First-principles data

Q: What does RPBE//rev-vdW-DF2 give for the reaction Ir(C2H4)2(acac)* → Ir(C2H4)2* + acac* on Ir(211) precovered with 7.7 CO per nm² (1.82 nm² cell, acac: acetylacetonate) (remark: the barrier may be too high, as the path starts above the reactants' lowest state; DFT didn't follow the whole path; it binds differently on the clean surface)?
A: The energy of the transition state less that on the clean surface, both relative to the gas is 4.51 eV.

Task: estimate the r²SCAN+rVV10//rev-vdW-DF2 result for the reaction RuCp2* → Ru(Cp)* + (Cp)* on Ru(10-15) precovered with 8.9 NH per nm² (1.69 nm² cell) (remark: the same calculation in rev-vdW-DF2 missed its lab check on clean surfaces' barriers; it binds differently on the clean surface).
Answer: energy of the transition state less that on the clean surface, both relative to the gas 4.06 eV